With rev-vdW-DF2//r²SCAN+rVV10, we obtain for MoCl5 adsorbed on a full inhibitor layer of aniline (bound by aniline → C6H6N* + H*; 3.6 per nm²), less one molecule per cell, on bare CoSi2(111), ending in a Si-Co-Si trilayer (1.10 nm² cell) (remark: not checked against measurements; includes a rearrangement of the surface) a molecular adsorption energy (negative if bound) of -1.80 eV.
With rev-vdW-DF2//r²SCAN+rVV10, we obtain for (cyclopentadienyl)trimethoxohafnium adsorbed on a full inhibitor layer of butanethiol (bound by BuSH → C4H9S* + ½ H2; 6.1 per nm²) on Cu (111), bare (1.48 nm² cell) (remark: not checked against measurements) a molecular adsorption energy (negative if bound) of -0.39 eV.
With r²SCAN+rVV10, we obtain for bis(cyclopentadienyl)ruthenium adsorbed on H/Si<sub>0.5</sub>Ge<sub>0.5</sub>(100)-(2×1) (two H per dimer, one on each atom) (1.22 nm² cell) (remark: not checked against measurements; one random arrangement of the alloy) a molecular adsorption energy (negative if bound) of -0.58 eV.
With optB88-vdW//r²SCAN+rVV10, we obtain for H2 adsorbed on TiN(111) covered by a full O layer sitting where the next N layer would be, one-third H-terminated, with the O-MoF<sub>5</sub>* formed by O-H* + MoF<sub>6</sub> → O-MoF<sub>5</sub>* + HF (0.93 nm² cell) (remark: not checked against measurements) a molecular adsorption energy (negative if bound) of -0.13 eV.
Calculations on MoO2Cl2 adsorbed on a full inhibitor layer of benzoic acid (bound by PhCOOH → C7H5O2* + ½ H2; 2.0 per nm²) on Mo (110), bare (1.54 nm² cell) with rev-vdW-DF2//r²SCAN+rVV10 (remark: not checked against measurements) yield a molecular adsorption energy (negative if bound) of -1.96 eV.
Calculations on MoCl5 adsorbed on a full inhibitor layer of (dimethylamino)dimethyl(3,3,3-trifluoropropyl)silane (bound by SiMe2(C2H4CF3)(NMe2) + H* → SiC5H10F3* + C2H7N; 1.8 per nm²) on a-Al<sub>2</sub>O<sub>3</sub> with a surface OH coverage of 7.2 per nm² (1.11 nm² cell) with optB88-vdW//r²SCAN+rVV10 (remark: not checked against measurements; one patch of a glass that a learned potential made; the slab has a lower form) yield a molecular adsorption energy (negative if bound) of -0.87 eV.
Calculations on MoO2Cl2 adsorbed on a full inhibitor layer of 3-hexyne (bound by hexyne + H* → C6H11*; 2.5 per nm²), less one molecule per cell, on amorphous HfO2 with 6.7 OH per nm² (1.19 nm² cell) with optB88-vdW//r²SCAN+rVV10 (remark: not checked against measurements; includes a rearrangement of the surface; one patch of a glass that a learned potential made) yield a molecular adsorption energy (negative if bound) of -1.05 eV.
Calculations on H2 adsorbed on AlN(0001), with NH2 on three in four of the top Al atoms and NH3 on the rest, carrying the product of Mo(MeCp)(CO)2(NO) → Mo(MeCp)(CO)(NO)* + CO (1.00 nm² cell) with ωB97M-V//r²SCAN+rVV10 (remark: not checked against measurements; the polar slab has an unscreened field) yield a molecular adsorption energy (negative if bound) of -0.13 eV.
With rev-vdW-DF2//r²SCAN+rVV10, we obtain for HfCl4 adsorbed on a full inhibitor layer of butanethiol (bound by BuSH → C4H9S* + ½ H2; 6.5 per nm²) on NiAl (110), bare (0.92 nm² cell) (remark: not checked against measurements) a molecular adsorption energy (negative if bound) of -0.30 eV.
With rev-vdW-DF2//r²SCAN+rVV10, we obtain for bis(acetylacetonato)dioxomolybdenum adsorbed on a full inhibitor layer of acetylacetone (enol) (bound by Hacac → C5H7O2* + ½ H2; 2.7 per nm²), less one molecule per cell, on W (110), bare (1.48 nm² cell) (remark: not checked against measurements) a molecular adsorption energy (negative if bound) of -4.11 eV.
With optB88-vdW//r²SCAN+rVV10, we obtain for dicobalt hexacarbonyl tert-butylacetylene adsorbed on methylated amorphous SiO<sub>2</sub> with 2.8 × 10¹⁴ Si-CH<sub>3</sub>/cm² and 1.4 × 10¹⁴ OH/cm² (SiOCH model) (1.45 nm² cell) (remark: not checked against measurements; one patch of a glass that a learned potential made; the slab may have a lower form) a molecular adsorption energy (negative if bound) of -0.97 eV.
Calculations on tetrakis(dimethylamido)hafnium adsorbed on a full inhibitor layer of butanal (bound by butanal → C4H7O* + ½ H2; 6.1 per nm²), less one molecule per cell, on Co (0001), bare (1.47 nm² cell) with r²SCAN+rVV10 (remark: not checked against measurements; the reference layer relaxed to a lower form) yield a molecular adsorption energy (negative if bound) of -0.55 eV.
Calculations on H2O adsorbed on a full inhibitor layer of benzenethiol (bound by PhSH → C6H5S* + ½ H2; 1.9 per nm²) on Ru (0001), bare (1.57 nm² cell) with rev-vdW-DF2//r²SCAN+rVV10 (remark: r2SCAN+rVV10 missed its lab check on layers' densities and losses) yield a molecular adsorption energy (negative if bound) of -0.33 eV.
Calculations on HfCl4 adsorbed on Ge(100)-(2×1) with two H per dimer, one on each dimer atom (1.28 nm² cell) with rev-vdW-DF2//r²SCAN+rVV10 (remark: not checked against measurements) yield a molecular adsorption energy (negative if bound) of -0.46 eV.
With optB88-vdW//r²SCAN+rVV10, we obtain for MoCl5 adsorbed on a full inhibitor layer of trimethoxy(propyl)silane (bound by Si(nPr)(OMe)3 + H* → SiC5H13O2* + CH4O; 1.6 per nm²), less one molecule per cell, on amorphous Ta2O5 with 4.7 OH per nm² (1.27 nm² cell) (remark: not checked against measurements; one patch of a glass that a learned potential made; the slab has a lower form) a molecular adsorption energy (negative if bound) of -1.43 eV.
Calculations on tricarbonyl(trimethylenemethane)ruthenium adsorbed on a full inhibitor layer of aniline (bound by aniline + OH* → C6H6N* + H2O; 4.3 per nm²), less one molecule per cell, on a-InGaZnO<sub>4</sub> with a surface OH coverage of 6.9 per nm² (1.16 nm² cell) with HSE06-D3(BJ)//r²SCAN+rVV10 (remark: not checked against measurements; one patch of a glass that a learned potential made; the slab has a lower form) yield a molecular adsorption energy (negative if bound) of -0.71 eV.
With HSE06-D3(BJ)//r²SCAN+rVV10, we obtain for HfCl4 adsorbed on a full inhibitor layer of 3-hexyne (bound by hexyne + H* → C6H11*; 2.7 per nm²), less one molecule per cell, on amorphous WO<sub>3</sub> slab with a surface OH density of 4.1 per nm², modeling the native oxide on tungsten (1.46 nm² cell) (remark: not checked against measurements; one patch of a glass that a learned potential made; the adsorbed precursor has a lower state, perhaps behind a barrier) a molecular adsorption energy (negative if bound) of -0.93 eV.
With rev-vdW-DF2//r²SCAN+rVV10, we obtain for pentakis(dimethylamido)tantalum adsorbed on a full inhibitor layer of bis(dimethylamino)dimethylsilane (bound by SiMe2(NMe2)2 → SiC4H12N* + C2H6N*; 1.3 per nm²), less one molecule per cell, on bare cubic TaN(100), distorted (1.54 nm² cell) (remark: not checked against measurements; its electronic state is in doubt; the ideal slab's distortion is peculiar to this cell) a molecular adsorption energy (negative if bound) of -1.40 eV.
With ωB97M-V//r²SCAN+rVV10, we obtain for tricarbonyl(trimethylenemethane)ruthenium adsorbed on β-Si3N4(0001) with 6.0 Cl and 6.0 NH per nm² (1.50 nm² cell) (remark: not checked against measurements) a molecular adsorption energy (negative if bound) of -0.41 eV.
Calculations on MoCl5 adsorbed on a full inhibitor layer of (dimethylamino)trimethylsilane (bound by SiMe3(NMe2) → SiC5H14N* + ½ H2; 2.0 per nm²) on bare Rh(111) (0.99 nm² cell) with rev-vdW-DF2//r²SCAN+rVV10 (remark: not checked against measurements; its electronic state is in doubt; r2SCAN+rVV10's magnetism here may be an artefact; the inhibitors move aside, over an unknown barrier) yield a molecular adsorption energy (negative if bound) of -3.49 eV.
With rev-vdW-DF2//r²SCAN+rVV10, we obtain for MoCl5 adsorbed on a full inhibitor layer of butanethiol (bound by BuSH + NH2* → C4H9S* + NH3; 3.4 per nm²) on Si(100)(2×1) saturated with one NH<sub>2</sub>/H pair per dimer (all NH<sub>2</sub> on one side of the row) (1.18 nm² cell) (remark: not checked against measurements) a molecular adsorption energy (negative if bound) of -0.63 eV.
With rev-vdW-DF2//r²SCAN+rVV10, we obtain for HfCl4 adsorbed on a full inhibitor layer of ethanol (bound by EtOH + OH* → C2H5O* + H2O; 3.4 per nm²) on native oxide of molybdenum, modeled as amorphous MoO<sub>3</sub> with 4.1 OH per nm² (1.46 nm² cell) (remark: not checked against measurements; one patch of a glass that a learned potential made) a molecular adsorption energy (negative if bound) of -1.44 eV.